First-principles data

compound, space group, case, method, result
NaGaTe2, No. 122, "Ga-site Ge (GeGa), 1 of 8 replaced", r2SCANh, calculated largest spacing between adjacent energy levels near the Fermi level 0.819 eV; calculated energy separation between the highest filled and lowest empty states 0.649 eV; net spin magnetisation per cell 1 μ_B; largest local magnetic moment (spin contribution) 0.125 μ_B
Ga7N2P2As3, No. 1, "neutral P on the N site (PN) (site 1 of 2), 28-site supercell", r2SCAN, calculated largest spacing between adjacent energy levels near the Fermi level 0.854 eV; calculated energy separation between the highest filled and lowest empty states 0.854 eV